Relaxed structures from a DFT study of P substituting for Co at the coincidence interface of Si-terminated CoSi2(111) with two sheets of graphene

They can include metastable forms and reference structures, such as a clean host or a free molecule. Learned potentials proposed many of the starting structures, and made any amorphous part.

A periodic cell (C84Co36Si72), relaxed in r2SCAN+rVV10 with the first 69 atoms held:
192
Lattice="5.6295 9.7506 0 -11.259 0 0 0 0 20.6422" pbc="T T T"
C -9.938 0.454 15.361
C -2.432 0.453 15.366
C -4.844 0.918 15.366
C -1.091 0.918 15.361
C -7.257 1.382 15.364
C -3.504 1.382 15.369
C -9.669 1.847 15.358
C -5.916 1.847 15.364
C -8.33 2.31 15.364
C -0.823 2.311 15.358
C -3.235 2.775 15.366
C 0.517 2.775 15.361
C -5.648 3.239 15.358
C -1.894 3.239 15.364
C -8.061 3.704 15.366
C -4.308 3.704 15.361
C -6.72 4.168 15.361
C 0.786 4.169 15.366
C -1.627 4.632 15.364
C 2.126 4.632 15.369
C -4.04 5.097 15.358
C -0.287 5.098 15.364
C -6.452 5.561 15.358
C -2.7 5.56 15.364
C -5.112 6.025 15.361
C 2.394 6.025 15.366
C -0.019 6.489 15.358
C 3.735 6.489 15.364
C -2.432 6.954 15.366
C 1.321 6.954 15.361
C -4.844 7.419 15.366
C -1.091 7.419 15.361
C -3.504 7.883 15.369
C 4.002 7.883 15.364
C -5.916 8.348 15.364
C 1.59 8.347 15.358
C -0.823 8.812 15.358
C 2.929 8.811 15.364
C -3.236 9.276 15.366
C 0.517 9.275 15.361
C -1.895 9.74 15.364
C 5.611 9.74 15.358
Si -9.134 0.296 18.769
Si -5.378 0.299 18.769
Si -1.629 0.3 18.769
Si -3.504 3.547 18.769
Si 0.252 3.55 18.769
Si -7.258 3.551 18.769
Si -5.378 6.8 18.769
Si -1.629 6.801 18.769
Si 2.125 6.797 18.769
Co -9.133 2.464 19.424
Co -5.382 2.466 19.424
Co -1.626 2.467 19.424
Co -7.255 5.717 19.424
Co -3.503 5.714 19.424
Co 0.248 5.716 19.424
Co -5.382 8.966 19.424
Co -1.626 8.968 19.424
Co 2.126 8.964 19.424
Si -7.257 1.382 20.189
Si -3.504 1.382 20.186
Si 0.249 1.382 20.189
Si -5.38 4.632 20.189
Si -1.627 4.632 20.189
Si 2.126 4.632 20.186
Si -3.504 7.883 20.186
Si 0.249 7.883 20.189
Si 4.002 7.883 20.189
Si -9.135 2.463 1.068
Si -5.382 2.464 1.068
Si -1.628 2.464 1.068
Si -7.258 5.714 1.068
Si -3.505 5.714 1.068
Si 0.248 5.714 1.068
Si -5.382 8.964 1.068
Si -1.628 8.964 1.068
Si 2.124 8.964 1.068
Co -7.257 1.381 1.845
Co -3.504 1.381 1.843
Co 0.249 1.381 1.845
Co -5.381 4.631 1.845
Co -1.628 4.631 1.845
Co 2.125 4.631 1.843
Co -3.504 7.881 1.843
Co 0.249 7.881 1.845
Co 4.002 7.881 1.845
Si -9.134 0.297 2.577
Si -5.381 0.298 2.577
Si -1.628 0.298 2.577
Si -7.257 3.548 2.577
Si -3.504 3.547 2.577
Si 0.249 3.548 2.577
Si -5.38 6.798 2.577
Si -1.628 6.798 2.577
Si 2.125 6.797 2.577
Si -7.27 1.369 4.146
Si -3.517 1.369 4.145
Si 0.236 1.369 4.146
Si -5.394 4.619 4.146
Si -1.641 4.619 4.146
Si 2.113 4.619 4.145
Si -3.517 7.869 4.145
Si 0.236 7.869 4.146
Si 3.989 7.869 4.146
Co -9.147 0.285 4.879
Co -5.394 0.286 4.879
Co -1.641 0.285 4.879
Co -7.27 3.535 4.879
Co -3.517 3.535 4.879
Co 0.236 3.536 4.879
Co -5.394 6.786 4.879
Co -1.641 6.785 4.879
Co 2.113 6.785 4.879
Si -9.146 2.453 5.652
Si -5.393 2.453 5.653
Si -1.64 2.452 5.652
Si -7.269 5.703 5.652
Si -3.517 5.703 5.652
Si 0.237 5.703 5.653
Si -5.393 8.953 5.653
Si -1.64 8.953 5.652
Si 2.113 8.953 5.652
Si -9.146 0.284 7.181
Si -5.394 0.285 7.181
Si -1.641 0.284 7.181
Si -7.27 3.534 7.181
Si -3.517 3.534 7.181
Si 0.235 3.535 7.181
Si -5.394 6.785 7.181
Si -1.641 6.784 7.181
Si 2.113 6.784 7.181
Co -9.148 2.45 7.935
Co -1.641 2.45 7.936
Co -5.394 2.45 7.937
Co -7.27 5.7 7.936
Co -3.518 5.7 7.935
Co 0.235 5.7 7.937
Co -5.394 8.95 7.937
Co -1.641 8.95 7.936
Co 2.111 8.95 7.935
Si -7.272 1.367 8.591
Si -3.518 1.367 8.584
Si 0.235 1.367 8.585
Si -5.394 4.617 8.585
Si -1.642 4.617 8.591
Si 2.112 4.617 8.584
Si -3.518 7.867 8.584
Si 0.235 7.867 8.585
Si 3.987 7.867 8.591
C -6.314 0.41 11.999
C -2.561 0.411 12
C -8.728 0.876 11.998
C -4.974 0.875 12
C -7.387 1.34 11.994
C 0.119 1.34 12.005
C -9.799 1.804 12.003
C -2.293 1.805 12.002
C -4.706 2.268 12.001
C -0.953 2.269 12.005
C -7.118 2.733 11.999
C -3.366 2.733 12
C -5.778 3.196 12.004
C 1.728 3.197 12.001
C -8.191 3.661 12
C -0.684 3.66 11.999
C -3.098 4.126 11.998
C 0.656 4.125 12
C -5.51 4.59 12.005
C -1.757 4.59 11.994
C -7.922 5.055 12.002
C -4.169 5.054 12.003
C -6.583 5.519 12.005
C 0.923 5.518 12.001
C -1.488 5.984 11.999
C 2.264 5.983 11.999
C -3.901 6.447 12.001
C -0.149 6.447 12.004
C -6.314 6.911 11.999
C -2.561 6.912 12
C -4.974 7.375 12
C 2.531 7.376 11.998
C 0.119 7.84 12.005
C 3.872 7.84 11.994
C -2.293 8.305 12.002
C 1.46 8.305 12.003
C -4.706 8.769 12.001
C -0.953 8.769 12.005
C -3.366 9.233 11.999
C 4.141 9.234 11.999
C 1.728 9.697 12.001
C 5.481 9.697 12.004
